Computed values

monoclinic Sr₂SiO₄; r2SCAN with HSE06 band edges; n type limit below conduction band: 0.87 eV
BaMoO3(SeO3) in P21/c; r2SCAN with HSE06 band edges; n type limit below conduction band: 1.30 eV
orthorhombic perovskite SrZrO₃ in Pnma; r2SCAN with HSE06 band edges; n type limit below conduction band: -0.36 eV
LiCaTmF₆ in P4₂nm; r2SCAN with HSE06 band edges (remark: only lower bounds); n type limit below conduction band: 1.48 eV
AlVO₄ in P1̄; r2SCAN with HSE06 band edges (remark: only lower bounds); n type limit below conduction band: 0.42 eV
ferroelectric LiTaO₃ in R3c; r2SCAN with HSE06 band edges; n type limit below conduction band: 0.33 eV
beta-Ga2O3 in C2/m; r2SCAN with HSE06 band edges; n type limit below conduction band: -0.83 eV
C₁₁H₁₀Cu₂I₂N₂S in P1̄; r2SCAN+rVV10 with HSE06 band edges; n type limit below conduction band: 0.86 eV